Simulation summary

An O atom (in a molecule with no bond to the surface; bonded to C; accepting an H bond from O) of intact adsorbed EtCOOH on α-cristobalite SiO2(101) surface with 2.4 OSi(CH3)3 and 2.4 OH groups per nm² (adsorbed at an areal density of 0.61/nm²) was studied in r2SCAN+rVV10 (remark: one of several forms of this termination; at best metastable, as a reacted form is lower), where its O-C bond distance equals 1.22 Å, its r(H···A) as hydrogen-bond acceptor from O–H equals 1.74 Å and its height h above the top non-H atom of the adsorbate-free slab equals -1.7 Å. An O atom (bonded to C and Si, and to Al of the surface) of intact adsorbed SiPh(OMe)3 on amorphous Al2O3 with 7.2 OH groups/nm² (adsorbed at an areal density of 0.45/nm²) was studied in r2SCAN+rVV10 (remark: one small patch, and a learned potential made the glass; the surface is metastable, as it has a lower form), where its O-C bond distance equals 1.47 Å, its O-Si bond distance equals 1.70 Å, its adsorbate–substrate bond distance d(O–Al) equals 2.03 Å and its height h above the top non-H atom of the adsorbate-free slab equals 0.0 Å.